First-principles data

| Crystal | Case | Theory | Shortest bond from adsorbate O to surface Ir [Å] | Shortest bond from adsorbate C to surface Ir [Å] | O-C bond length within the adsorbate [Å] | Longest C-C bond length within the adsorbate [Å] | C-F bond length within the adsorbate [Å] |
|---|---|---|---|---|---|---|---|
| hfac adsorbed on Ir(100) | hfac: hexafluoroacetylacetonate | rev-vdW-DF2 | 2.00 | 2.13 | 1.35 | 1.54 | 1.35 |